Calculated properties

crystal & space group & system & functional & electron band mass [mₑ] \\
\hline
NbTaLi2O6 & #148 & at 6 GPa & PBEsol & 0.61 \\
In4Se3S & - & sheet, +0.8% biaxial strain in its plane & PBEsol & 0.18 \\